First-principles data

## Sn2Ge9Si (P3m1)
GFN1-xTB (tight binding) results
remark: without LO-TO splitting
ω_max(Γ): 309 1/cm